Simulation summary

| crystal | system | method | remark | result |
|---|---|---|---|---|
| HCl-adsorbed Ge(100) (θ = 6.3 HCl/nm², clean starting surface: p(2×2), buckled dimers) | A = 1.28 nm² per surface cell | r2SCAN+rVV10 | a rebuilt layer, which a real surface needn't reach | mean Bader charge before the modification (lifted surface Ge bonded to 1 Cl and 2 H of the added atoms) 0.03 e; mean Bader charge after the modification (lifted surface Ge bonded to 1 Cl and 2 H of the added atoms) 1.20 e |
| cubic gallium arsenide | Cᵢ defect, net magnetization 2 μB (q = 0), 1 μB (q = -1) | HSE06 | the spin is unsure | offset ΔQ of the potential energy curve minima for charge states 0 and -1 6.18 amu^½ Å; largest shift in atomic position between the relaxed 0 and -1 charge states 0.61 Å |
| amorphous indium gallium zinc oxide with an atomic ratio of In:Ga:Zn = 3:2:1 | O atom (bonded to 2 Ga and 1 Zn; 2.54 Å from the defect) at interstitial H (charge -1; as H on metal; nearest metals Ga at 1.7 Å, Ga at 1.9 Å, Ga at 2.8 Å, Ga at 2.9 Å and In at 3.3 Å) | r2SCAN | not checked against measurements; a learned potential made the glass; usually not the lowest form at this charge; without the cell's charged background, about 0.2 eV higher per unit of positive charge; with the core hole its sign may differ | initial-state ΔBE(O 1s) vs. the O mean in the defect-free film 0.11 eV; initial-state O 1s core-level binding energy shift relative to the same atom in the defect-free structure -0.18 eV |
| SiH₃SiH₂ on the CH₃-modified TaSi₂(101̄2) slab (silicon termination, initial CH₃ surface density 7.9 per nm²) | lateral cell area: 1.53 nm² | rev-vdW-DF2 | the surface itself rearranges; the layer rearranges into a higher form than its reference, and a lower one may exist; an adsorbed state may be short-lived; the layer has a lower arrangement that the search missed | Bader charge on the adsorbate (net) -0.52 e; work function change upon adsorption, ΔΦ 0.07 eV; highest harmonic vibrational frequency of the adsorbate 2137 1/cm |